Simulation summary

Q: What does r2SCAN-L give for TiMo2Si5Ge (C2, monoclinic) (remark: doubtful: it includes the strain energy of another functional's geometry)?
A: The enthalpy of mixing ΔH_mix from the C222 end members TiMo2Ge6 and TiMo2Si6 is 16.38 meV atom⁻¹.